First-principles data

According to r2SCAN, MnAuHg [P4/nmm] has an enthalpy of formation of -0.11 eV atom⁻¹.
According to r2SCAN, GaIrGe [F-43m] has a shear modulus μ of 17 GPa and an elastic modulus (E) of 48 GPa.
At the r2SCAN level, SnGa<sub>4</sub>GeS<sub>2</sub> [I-4] shows a mass density of 4.71 g/cm^3, an energy above the lowest-energy combination of other phases of 73 meV/atom and a cohesion energy of 3.35 eV atom⁻¹.
According to HSE06, ordered In<sub>2</sub>Se<sub>2.5</sub>S<sub>0.5</sub> [Imma] has a calculated minimum direct band gap of 1.24 eV.
At the the study of adsorption in HSE06+D4 (starting from r²SCAN's structures) level, the (0001) face of Au<sub>12</sub>Ti<sub>28</sub>Si<sub>2</sub>C<sub>21</sub> [P-3] shows a hydrogen adsorption energy E<sub>ads</sub> at the HSE06-D4 level of -0.47 eV, a chlorine adsorption energy E<sub>ads</sub> at the HSE06-D4 level of -1.14 eV and an E<sub>ads</sub>(H) − E<sub>ads</sub>(Cl) (HSE06+D4) of 0.67 eV.
According to r²SCAN+U, WNiZnO<sub>6</sub> [P4<sub>2</sub>nm] has a shear modulus μ of 95 GPa and an elastic modulus (E) of 248 GPa.
At the PBEsol level, Ce<sub>3</sub>La<sub>6</sub>N<sub>10</sub> [C2/m] shows a cell volume per atom of 18.0 Å^3/atom.
According to DD-r²SCANH, SiO2 [C2/m] has a calculated band gap of 10.20 eV. In the lab, SiO2 (phase not stated) shows a band gap of 9.0 eV (300 K).
According to r2SCAN, indium monosulfide (InS) [Pbca] has a r2SCAN electronic dielectric constant of 7.19.
According to HSE06, as a correction to r²SCAN+rVV10, the (001) face of tetragonal inverse spinel zinc germanate has an ionization energy I from DFT-HSE06 of 7.27 eV and an E<sub>vac</sub> − E<sub>CBM</sub> (HSE06, most stable face) of 3.47 eV.
According to DD-RSH-CAM with spin-orbit coupling, NbCsOF<sub>4</sub> [C2] has a calculated band gap of 9.21 eV.
According to r2SCAN, PbZr<sub>2</sub>C MAX phase has a cell volume per atom of 18.7 Å^3/atom.